r²SCAN+U predicts that CoCeK2O4 (I-4, #82) has a distance to the next conduction band of its spin of 0.00 eV, a hole mass of 4.5 m_e, a hole density of states mass of 3.7 m_e, an effective density of valence states at 300 K of 1.8e+20 per cm³ and a distance to the next valence band of its spin of 0.11 eV.
DFT-r2SCAN predicts that OsRb2F6 (I4/mmm, #139) has a distance to the next conduction band of its spin of 0.00 eV, a hole mass of 18 m_e, a hole density of states mass of 12 m_e, an effective density of valence states at 300 K of 1.1e+21 per cm³ and a distance to the next valence band of its spin of 0.62 eV.
DFT-r2SCAN gives GdTmP2O8 (I-4m2, #119) a distance to the next conduction band of its spin of 0.00 eV, a distance to the conduction bottom of the other spin of 1.29 eV, a hole mass of 3.3 m_e, a hole density of states mass of 4.1 m_e, an effective density of valence states at 300 K of 2.1e+20 per cm³ and a distance to the next valence band of its spin of 0.00 eV.